Simulation summary

Task: estimate the r²SCAN+rVV10 result for a C atom (in C7H9Ru; bonded to 2 H and 2 C) of the adsorbed product of the step N-H* + Ru(EtCp)2 → N-Ru(EtCp)* + EtCpH on β-Si3N4 (0001) facet functionalized with NH2 at 6.0/nm² and NH at 6.0/nm² (coverage 0.67 per nm²) (remark: the product may have lower forms).
Answer: d_C-H 1.10 Å, C-C bond length (min) 1.50 Å, largest bond length d(C–C) 1.52 Å and vertical distance above the highest heavy atom of the adsorbate-free surface 3.2 Å

Q: What does r²SCAN+rVV10 give for a C atom (bonded to 3 H and C; one of 2 alike) of intact adsorbed acetylacetone (enol) on hydroxylated monoclinic HfO2(-111), with 2.3 terminal OH and 2.3 bridging OH per nm² (coverage 0.76 per nm²) (remark: at best metastable, as a reacted form is lower; a bond of the surface opens)?
A: The d_C-H is 1.09 Å, the bonded C–C distance is 1.52 Å and the vertical distance above the highest heavy atom of the adsorbate-free surface is 1.8 Å.